Simulation summary

Compound; Space group; System; Theory; Remark; Result
orthorhombic perovskite ZnGeO3; -; -; HSE06; or more; least vertical distance from the electrons' band to the next, near its edge, in HSE06 3 eV
Cd2BeO3; Cmc21; -; HSE06; or more; least vertical distance from the electrons' band to the next, near its edge, in HSE06 3 eV
Mg5ZnO6; C2/m, monoclinic; -; HSE06; or more; least vertical distance from the electrons' band to the next, near its edge, in HSE06 3 eV
α-AgAlO2; -; -; HSE06; or more; least vertical distance from the electrons' band to the next, near its edge, in HSE06 3 eV
SrCd3O4; Cmmm, orthorhombic; -; HSE06; or more; least vertical distance from the electrons' band to the next, near its edge, in HSE06 3 eV
InOF; Fddd, orthorhombic; -; HSE06; or more; least vertical distance from the electrons' band to the next, near its edge, in HSE06 3 eV
ZnBeO2; Pna21, orthorhombic; -; HSE06; or more; least vertical distance from the electrons' band to the next, near its edge, in HSE06 3 eV
BaZnS2; Pnma, orthorhombic; carriers: electrons; HSE06; -; "least vertical distance from the electrons' band to the next, near its edge, in HSE06 0.35 eV; least vertical distance from the electrons' band to the next, near its edge, in HSE06, up to 5 eV 0.35 eV"
pyrochlore Ca2Sb2O7; -; -; HSE06; or more; least vertical distance from the electrons' band to the next, near its edge, in HSE06 3 eV
beta-Ga2O3; -; -; HSE06; or more; least vertical distance from the electrons' band to the next, near its edge, in HSE06 3 eV